| Crystal | Symmetry | Method | Result |
|---|---|---|---|
| Zr20Sn13 | P2/m | r²SCAN | electronic density of states at the Fermi level N(EF) 0.53 per eV per atom |
| C6H6F4N2O3 | #4 | r²SCAN+rVV10 | closest H–O contact distance 0.98 Å; closest H–N contact distance 1.02 Å; closest C–H contact distance 1.08 Å; closest C–O contact distance 1.24 Å; closest C–F contact distance 1.34 Å |
| Ba3SnRuO7 | #107 | r²SCAN | atomic volume 14.9 Å³ per atom |
| Cu5Au2Si | #139 | r²SCAN | density of states at the Fermi energy including spin-orbit interaction 0.28 per eV per atom |
| Sc4Zn2Al5 | P2/m | r²SCAN | unscreened Drude ħω_p 3.79 eV; minimum unscreened ħω_p over polarizations 3.33 eV; lowest plasmon energy 14.54 eV; plasmonic quality factor −ε1/ε2 at 633 nm 0.08; absorptance averaged over the solar spectrum in the opaque limit 40 %; luminous transmittance of a 10 nm thick film 27 % |
| Ca2NiGe3 | Pmm2 | r²SCAN | rigidity modulus 37.2 GPa; modulus of elasticity in tension 93.7 GPa; Poisson's coefficient ν 0.26; density 4.65 g/cm3; bulk modulus 61.2 GPa; universal elastic anisotropy (AU) 0.77 |
| AgCr(SO4)2 | #12 | HSE | maximum absolute site-projected moment within Cr spheres 2.45 μ_B |
| SrLa2In3 | #123 | r²SCAN | elastic modulus c11 53.9 GPa; elastic modulus c12 37.2 GPa; elastic modulus c13 35.3 GPa; elastic modulus c33 57.3 GPa; elastic modulus c44 31.5 GPa; elastic modulus c66 38.4 GPa |